First-principles data

Si(100)-(2×1), with one H on each dimer atom, Si atom (in Cl5Si2; bonded to 2 Cl and Si, and to Si of the surface) of the adsorbed product of the step Si-H* + Si2Cl6 → Si-Si(SiCl3)Cl2* + HCl (SiCl3 = trichlorosilyl), coverage 0.85 per nm² by HSE06 ΔSCF on r2SCAN+rVV10 geometries (remark: its lab check passed, but had no case like this; the product may have lower forms) => Si 2p3/2 core-electron binding energy (CEBE) from the adsorbate-free substrate's vacuum level on a scale anchored to one measured line 106.39 eV, Si 2p3/2 core-level shift with respect to the substrate line 2.48 eV